Calculated properties

In-Zn-O in the amorphous phase (In:Zn at. ratio 5:1), In atom (bonded to 5 O; 3.72 Å from the defect) at an O vacancy (charge +2; the missing O was bonded to 3 In; nearest metals In at 1.9 Å, In at 2.1 Å, In at 3.0 Å, In at 3.6 Å and In at 3.7 Å) by LAK on r2SCAN geometries (remark: such values missed their lab check, which had only other elements; a learned potential made the glass; includes a lasting rearrangement of the glass) -> quadrupole coupling C_Q of ¹¹⁵In 142 MHz